DFT results

compound  functional  remark  reaction energy at infinite separation of the adsorbed species [eV]
reaction Mo((CH3)3CN)2(N(CH3)2)2* + O* → Mo(CH3C(CH2)(CH3)N)((CH3)3CN)(N(CH3)2)2* + OH* on Mo(321)  rev-vdW-DF2  this method puts whole depositions too far uphill  -0.43